- monoclinic Ba$_{7}$Au$_{2}$In$_{2}$ (C2/m), neutral vacancy on the Ba sublattice (V$_\text{Ba}$) (site 1 of 3), supercell size: 33 atoms: DFT-PBEsol (remark: doubtful: the average over energy may be far from the value at the Fermi level itself, and can even change the other way) N(E) within ~0.4 eV of E$_{F}$ 1.007 states/eV per atom
- Zr2CuAs4 (P-4m2), neutral Zr vacancy, 28-atom cell: r2SCAN+SOC N(E) within ~0.4 eV of E$_{F}$ 0.318 states/eV per atom
- rhombohedral TiMoC (R3m): DFT (LDA) N(E) within ~0.4 eV of E$_{F}$ 0.755 states/eV per atom
- tetragonal La$_{2}$ScPt$_{3}$Si$_{4}$ (P-4m2), neutral Sc on the Pt site (Sc$_\text{Pt}$) (4-fold site), supercell size: 30 atoms: DFT-HSE06 N(E) within ~0.4 eV of E$_{F}$ 0.280 states/eV per atom
- tetragonal Ni$_{6}$In$_{2}$C (P4/mmm): DFT-r2SCAN N(E) within ~0.4 eV of E$_{F}$ 0.619 states/eV per atom
- CaF2-type CoSi$_{2}$: WC N(E) within ~0.4 eV of E$_{F}$ 0.370 states/eV per atom
- monoclinic Ba$_{2}$AlTe$_{4}$ (P2$_{1}$/m), I incorporated on the Te sublattice (I$_\text{Te}$) (site 1 of 3), 1 out of 16: DFT (LDA) (remark: doubtful) N(E) within ~0.4 eV of E$_{F}$ 0.123 states/eV per atom
- hexagonal BaPdGa (P6$_{3}$/mmc), Sr incorporated on the Ba sublattice (Sr$_\text{Ba}$), with 25% strontium: DFT (LDA) N(E) within ~0.4 eV of E$_{F}$ 0.706 states/eV per atom
- tetragonal Fe$_{2}$RhNi$_{9}$ (P4/mmm), neutral vacancy on the Rh sublattice (V$_\text{Rh}$), supercell size: 48 atoms: DFT-PBEsol N(E) within ~0.4 eV of E$_{F}$ 1.057 states/eV per atom, spin polarisation of the electronic states near the Fermi level -50.59 %, net spin magnetization integrated over the cell 48.47 μB, highest spin moment of any atom 2.907 μB
- tetragonal WFePt$_{2}$ (P4/mmm): MS-PBEl N(E) within ~0.4 eV of E$_{F}$ 0.557 states/eV per atom, spin polarisation of the electronic states near the Fermi level -24.84 %, highest spin moment of any atom 3.115 μB
- tetragonal Ta$_{2}$Co (I4/mcm): BLYP N(E) within ~0.4 eV of E$_{F}$ 0.929 states/eV per atom
- monoclinic ordered Ta$_{0.4}$Nb$_{0.6}$Ru (P2/m), Pb incorporated on the Ta sublattice (Pb$_\text{Ta}$), 1 out of 6: DFT-PBEsol N(E) within ~0.4 eV of E$_{F}$ 0.623 states/eV per atom
- hexagonal BaPt$_{3}$Cu$_{2}$ (P6/mmm): DFT-HSE06 N(E) within ~0.4 eV of E$_{F}$ 0.254 states/eV per atom
- trigonal ZrNb$_{2}$Si$_{2}$C$_{5}$ (P3m1), P incorporated on the Si sublattice (P$_\text{Si}$) (site 2 of 2), 1 out of 8: DFT-r2SCAN N(E) within ~0.4 eV of E$_{F}$ 0.290 states/eV per atom
- monoclinic VTaO$_{4}$ (P2$_{1}$/c): DFT-PBEsol N(E) within ~0.4 eV of E$_{F}$ 0.374 states/eV per atom, spin polarisation of the electronic states near the Fermi level 92.57 %, polycrystalline shear modulus in the Voigt-Reuss-Hill approximation 106.3 GPa, Young's modulus (Voigt–Reuss–Hill average) 276.9 GPa, highest spin moment of any atom 1.511 μB, polycrystalline Poisson's ratio ν (Hill average) 0.302
- CoSn2 (I4/mcm), Ni substituting for Sn, 6.25% Ni: DFT-PBEsol N(E) within ~0.4 eV of E$_{F}$ 0.712 states/eV per atom